r2SCAN+rVV10 predicts that the (0001) face of α-quartz (SiO2), originally adsorbate-free and capped by Si-O-Si bridges, with 3.5 × 10¹⁴ O atoms/cm² each replaced by 2 Cl (1.44 nm² cell) (remark: a rebuilt layer, which a real surface needn't reach) has a HOMO level of the slab's upper half relative to vacuum of -8.57 eV and a LUMO level of the upper half of the slab relative to vacuum of -2.18 eV.
HSE06//r2SCAN+rVV10 gives β-Si3N4(0001) with 6.0 OH and 6.0 NH per nm², after replacing 6.0 OH per nm² by F (1.50 nm² cell) (remark: the starting surface has a lower form) a HOMO level of the slab's upper half relative to vacuum of -6.91 eV and a LUMO level of the upper half of the slab relative to vacuum of -0.90 eV.
r2SCAN+rVV10 gives amorphous HfO2 with an initial OH coverage of 6.7 nm⁻², after substitution of 3.3 OH/nm² by F (1.20 nm² cell) (remark: a rebuilt layer, which a real surface needn't reach; one patch of a glass that a learned potential made) a HOMO level of the slab's upper half relative to vacuum of -6.86 eV and a LUMO level of the upper half of the slab relative to vacuum of -2.36 eV.
r2SCAN+rVV10 predicts that initially bare AlN(10-10), after adsorbing 13.0 H per nm² (0.93 nm² cell) has a HOMO level of the slab's upper half relative to vacuum of -7.42 eV.